Calculated properties

amorphous SiO2 with 4.1 OH per nm², etch step (*O)3SiF + MeOH(g) → (*O)2SiF(OCH3) + *OH (MeOH breaking the Si-O back bond), at the Si that starts bonded to F at 1.58, O at 1.60, O at 1.61 and O at 1.63 Å, whose 1.63 Å bond breaks, 1.45 nm² cell
functional: transition-state theory on r²SCAN+rVV10
remark: this method missed its lab check on barriers; one patch of a glass that a learned potential made; one site of one small amorphous model; the reference surface relaxed to a lower form; the surface is metastable, as it has a lower form
log10 of the rate of crossing the barrier in s⁻¹ (from the gas at 1 Torr, per free site, 25 °C): -11.0
log10 of the rate of crossing the barrier in s⁻¹ (from the gas at 1 Torr, per free site, 250 °C): -5.8
log10 of the rate of crossing the barrier in s⁻¹ (from the gas at 1 Torr, per free site, 600 °C): -2.8
log10 of the rate constant of crossing the barrier in s⁻¹ (from the adsorbed state, 25 °C): -9.9
log10 of the rate constant of crossing the barrier in s⁻¹ (from the adsorbed state, 250 °C): -0.4
log10 of the rate constant of crossing the barrier in s⁻¹ (from the adsorbed state, 600 °C): 4.7